With LDA, we obtain for a slab cut parallel to the (111) plane of K₂VBr₆ (about 12 Å thick (on the ordered crystal's own axes)) an E_vac − E_F of 5.8 eV.
Calculations on Co₃PtNi₂ (space group C2/m) with HSE06 yield a D(E) averaged from about 0.2 eV below to about 0.2 eV above E_F of 0.297 states/eV per atom, a spin polarisation near the Fermi level of -27.66 % and a largest atomic spin magnetic moment of 2.200 Bohr magnetons.